Computed values

PET-MAD-S 1.6 (machine-learned potential) run on trigonal Cu6S4SeTe [P3m1, no. 156] (remark: without LO-TO splitting) finished: highest-frequency Γ mode without LO–TO splitting = 344 cm-1